Simulation summary

Calculations on tetragonal ordered Hg₀.₂Cd₀.₈S (I4̄) with r²SCAN yield a magnetic moment per atom of 0.00 Bohr magnetons per atom.
With LDA, we obtain for rhombohedral ZrNb₃C₄ (R3̄m) a TDDFT reflectance at 58.4 nm of 28.8 %, a TDDFT reflectance at 30.4 nm of 4.69 %, a TDDFT absorption depth at 58.4 nm of 7.8 nm and a TDDFT absorption depth at 30.4 nm of 6.1 nm.
Calculations on CsCl-type LaZn (Pm3̄m) (element: Zn) with r2SCAN+rVV10, harmonic yield a min. optical phonon freq. at Γ (DFT-r2SCAN, neg. if imag.) of 121 cm⁻¹, a highest Γ-point phonon frequency without LO-TO splitting (r2SCAN) of 121 cm⁻¹, a lowest cell-doubling phonon frequency (r2SCAN, negative if imaginary) of -23 cm⁻¹, a r²SCAN minimum phonon frequency (negative if imaginary, otherwise set to 0) of -23 cm⁻¹ and a maximum phonon energy ħω_max (r²SCAN) of 130 cm⁻¹.
With GGA-PBEsol, we obtain for Sc4Bi3Se (Cmmm) a magnetic moment per atom of 0.00 Bohr magnetons per atom.
Calculations on the (0001) face of hexagonal Ag₃Al (P6₃/mmc) with r²SCAN yield a surface formation energy of 0.98 J m⁻².
With r2SCAN+rVV10, we obtain for monoclinic In₃Se₂S₂ (C2/m) an a-axis plasma frequency of 1.87 eV, a ħω_p,b of 4.12 eV, a Drude plasma frequency for E ∥ c of 4.13 eV and a maximum directional plasma frequency ω_p,max of 4.13 eV.
With r²SCAN, we obtain for monoclinic V₅C₂ (C2/c) an electrical resistivity due to phonon scattering at room temperature in the direction of highest conductivity, calculated with r²SCAN of 47.09 μΩ cm.
Calculations on cubic Sc₃Al₅O₁₂ (Ia3̄d) (gap: G0W0, wavelength: 193, thickness: 500) with an independent-particle absorption spectrum (r2SCAN, shifted to G0W0's gap) yield a calculated absorption onset offset E_onset − E_g of 0.35 eV, a RI at 193 nm of 2.02 and a birefringence Δn at 193 nm of 0.000.
Calculations on rhombohedral LaCuTe₂ (R3̄m) with DD-r2SCANH with spin-orbit coupling yield a DD-r2SCANH minimum direct gap minus fundamental gap of 0.67 eV.
With r2SCAN+rVV10, we obtain for tetragonal AgZn₂GaS₄ (I4̄) (temperature: 300) a LTC in the direction of easiest heat flow at room temperature from the phonon Boltzmann equation at the r2SCAN level of 4.61 W/m-K, a mean κ_lat at room temperature with no phonon–isotope scattering (r2SCAN phonon BTE) of 4.32 W/m-K, a fractional four-phonon contribution to the inverse lifetime of heat-carrying phonons at room temperature from Boltzmann transport theory at the r2SCAN level of 22.8 %, a thermal-conductivity-weighted median phonon mean free path at room temperature from r2SCAN BTE calculations of 65.6 nm, a phononic thermal conductivity κ_ph parallel to the crystallographic a axis at room temperature from the BTE at the r2SCAN level of 4.61 W/m-K and a κ_L along b at room temperature (r2SCAN, phonon BTE) of 4.61 W/m-K.
With r2SCAN+rVV10, we obtain for monoclinic CdSbAs (C2) a phononic thermal conductivity κ_ph parallel to the crystallographic a axis at room temperature from the BTE at the r2SCAN level of 3.23 W/m-K, a κ_L along b at room temperature (r2SCAN, phonon BTE) of 1.70 W/m-K, a c-axis κ_lat at room temperature from first-principles Boltzmann transport (r²SCAN) of 2.08 W/m-K, a thermal-conductivity-weighted median phonon mean free path at room temperature from r2SCAN BTE calculations of 44.9 nm, a mean κ_lat at room temperature with no phonon–isotope scattering (r2SCAN phonon BTE) of 2.23 W/m-K and a fractional four-phonon contribution to the inverse lifetime of heat-carrying phonons at room temperature from Boltzmann transport theory at the r2SCAN level of 12.0 %.
Calculations on trigonal Bi₂Te (P3̄m1) (gap: HSE06, wavelength: 193, period: 100, width: 30, height: 150) with Meep, on r2SCAN yield an ER of the wire-grid polarizer (WGP) at 193 nm of 10.6 dB and an optical transmission through the wire-grid polarizer (WGP) at 193 nm of 24 %.
With r²SCAN, we obtain for the (101) face of niter (potassium nitrate) an ionization energy of 6.11 eV.
With r²SCAN, we obtain for cubic ordered GaSb₀.₁₂₅P₀.₈₇₅ (F4̄3m) a magnetic moment per atom of 0.00 Bohr magnetons per atom.
With r²SCAN, we obtain for rock-salt ScAs (Fm-3m) a transparency bandwidth above the lowest plasmon energy of 0.00 eV, an energy width of the hyperbolic regime of 0.00 eV, a chroma √(a*² + b*²) of 1, a lightness index L* of 71, an a* of 0.00 and a yellowness (b*) of 1.
With r²SCAN, we obtain for tetragonal KMgP (P4/nmm) an E_form of -0.81 eV per atom.
With r2SCAN, from the elastic constants, we obtain for orthorhombic Zn₂VN₃ (Cmc2₁) a v_L (polycrystal) of 6.94 km s⁻¹, a polycrystalline transverse sound velocity of 3.52 km s⁻¹ and a θ_D from the elastic constants C_ij of 521 K.
With Boltzmann equation in PET-MAD, on a structure that the potential relaxed and DFT didn't, we obtain for α-Ga₄GeO₈ (temperature: 300, grain: 20) an average lattice thermal conductivity at room temperature from the Boltzmann transport equation with a machine-learned potential of 14.97 W/m-K, a lattice thermal conductivity along the most conductive direction at room temperature from the Boltzmann transport equation with a machine-learned potential of 22.27 W/m-K, a phonon thermal conductivity κ_ph in the direction where it is lowest, from the Boltzmann equation with an ML potential at room temperature of 8.90 W/m-K, a ratio of κ_L along the most conductive direction to that along the least conductive at room temperature (Boltzmann transport, ML interatomic potential) of 2.50, a Tr(κ_L)/3 of the isotope-pure crystal at room temperature from the phonon Boltzmann equation with an ML interatomic potential of 15.15 W/m-K and an avg. phonon linewidth/frequency (300 K, BTE, ML potential) of 1.43 %.
With HSE, we obtain for rhombohedral Dy₆MoO₁₂ (R3̄) (remark: 4f levels left out) a calculated E_g (direct) of 3.58 eV and a calculated SOC-corrected band gap of 3.50 eV.
With r²SCAN, we obtain for orthorhombic Mn₂FeGe₃ (Cmmm) a largest atom-resolved magnetic moment of 2.45 μ_B, a saturation magnetisation μ_0M_s of 0.81 T, a magnitude of the spin polarisation P at the Fermi energy of 6 % and an energy of the lowest non-ferromagnetic order relative to the ferromagnetic state of 8 meV per magnetic atom.
With r²SCAN, we obtain for Sr3Ag2O5 (Immm) (remark: without scattering by electrons or spins) a phononic thermal conductivity κ_ph parallel to the crystallographic a axis at room temperature from the BTE at the r2SCAN level of 2.95 W/m-K, a κ_L along b at room temperature (r2SCAN, phonon BTE) of 4.61 W/m-K, a c-axis κ_lat at room temperature from first-principles Boltzmann transport (r²SCAN) of 3.40 W/m-K, a mean κ_lat at room temperature with no phonon–isotope scattering (r2SCAN phonon BTE) of 3.66 W/m-K and a LTC in the direction of easiest heat flow at room temperature from the phonon Boltzmann equation at the r2SCAN level of 4.61 W/m-K.
With r²SCAN, we obtain for tetragonal erbium phosphate (I4₁/amd) a G-modulus of 73 GPa and a Young modulus of 191 GPa.
Calculations on orthorhombic BaIn₂Sb₄ (Pnma) with AMSET without the carriers' screening of phonons (r2SCAN's bands fitted to HSE06's, with spin-orbit coupling) yield an AMSET hole drift mobility at T = 600 K of 49 cm²/Vs, a peak thermoelectric power factor (PF) for holes calculated with AMSET at 600 K of 5.1 μW/(cm K²), an AMSET thermopower at 600 K for 10¹⁹ cm⁻³ hole doping of 249 μV K⁻¹, a figure of merit zT at 600 K and optimal hole doping, using an assumed value of κ_l of 0.25, an AMSET-calculated p-type mobility at 600 K along the axis with the second-highest mobility of 52 cm²/Vs and a 1/τ_POP (holes, pure crystal, 600 K) of 69.1 per ps.
Calculations on monoclinic Ca₂Tb₃Te₆ (C2/m) with r2SCAN+rVV10 yield an E_form of -1.76 eV per atom.
With r2SCAN+rVV10 with independent particles and HSE06's gap, we obtain for trigonal K₂AgRhBr₆ (P3̄m1) a polarization-dependent absorption edge shift of 0.41 eV, a high-frequency dielectric constant ε_∞ in the independent-particle approximation of 3.96, a theoretical maximum solar cell efficiency for a film 500 nm thick of 11.8 % and an absorption coefficient at 589 nm of 0.00 per μm.
With DD-RSH-CAM with spin-orbit coupling, we obtain for spinel ZnSc₂O₄ a calculated band gap of 6.39 eV.
Calculations on tetragonal AgCuHgSnTe₄ (I4̄) with HSE yield a calculated E_g (direct) of 0.29 eV.
With HSE, we obtain for GdTaO4 (P2/c) (remark: without scattering by spins) an a-axis lattice thermal conductivity at room temperature (BTE, HSE06) of 7.14 W/m-K, a phononic thermal conductivity κ_ph parallel to the crystallographic b axis at room temperature from the BTE at the HSE06 level of 4.34 W/m-K, a c-axis lattice thermal conductivity at room temperature from the Boltzmann transport equation with HSE06 of 7.16 W/m-K, an average lattice thermal conductivity without isotope scattering at room temperature from the Boltzmann transport equation using HSE06 of 6.28 W/m-K and a lattice thermal conductivity along the most conductive direction at room temperature from the Boltzmann transport equation with HSE06 of 7.86 W/m-K.
Calculations on triclinic Li₇Nb₈O₂₄ (P1) with time-dependent r2SCAN yield a TDDFT principal electron energy-loss peak position of 25.0 eV.
With HSE, we obtain for monoclinic Sr₄BiO₇ (P2₁) a thermal-conductivity-weighted median phonon mean free path at room temperature from HSE06 BTE calculations of 20.5 nm and a τ_4ph⁻¹/τ_tot⁻¹ for heat-carrying phonons at room temperature (HSE06, Boltzmann equation) of 6.0 %.
Calculations on Ni2Mn3O8 (R-3m) with r2SCAN+U yield a G-modulus of 72 GPa and a Young modulus of 180 GPa.
With r²SCAN, we obtain for monoclinic Sc₂Zr₂O₇ (C2/m) an E_form of -3.62 eV per atom.